Simulation summary

compound; space group; theory; result
CsK2NpCl6; P2_1/c; r²SCAN+U; magnetisation 0.13 T
KTl2CrCl6; P2_1/c; r²SCAN+U+rVV10; magnetisation 0.13 T
Ca2LaRu; Pnma; DFT-r2SCAN; "magnetisation 0.031 T; spin polarisation at Fermi level 18 %"
Co3Ir; Pmmm; DFT-r2SCAN; "magnetisation 1.65 T; spin polarisation at Fermi level -56 %"
CaInPuCl6; P-31c; r²SCAN+U; magnetisation 0.20 T
Pu5S6; C2/m; DFT-r2SCAN; "magnetisation 1.19 T; spin polarisation at Fermi level 81 %"
manganese tris(metaphosphate) (MnP3O9); Cc; r²SCAN+U; magnetisation 0.26 T
CaPuCl6; R-3; r²SCAN+rVV10; magnetisation 0.21 T
Fe5Si3O12; Cc; r²SCAN+U; magnetisation 0.29 T
BaLa3Ru; Amm2; DFT-r2SCAN; "magnetisation 0.029 T; spin polarisation at Fermi level 0.0 %"
Ni8Zn2In; C2/m; DFT-r2SCAN; "magnetisation 0.23 T; spin polarisation at Fermi level -39 %"
La14Co3Au6; P3m1; DFT-r2SCAN; "magnetisation 0.004 T; spin polarisation at Fermi level -5 %"
Li2NpPuF8; I-4; DFT-r2SCAN; magnetisation 0.073 T
V2WMn; F-43m; DFT-r2SCAN; "magnetisation 0.15 T; spin polarisation at Fermi level -50 %"
Mn2Ni9Zn; P4/mmm; DFT-r2SCAN; "magnetisation 1.05 T; spin polarisation at Fermi level -35 %"
MnPd7Te2; I4/mmm; DFT-r2SCAN; "magnetisation 0.31 T; spin polarisation at Fermi level 17 %"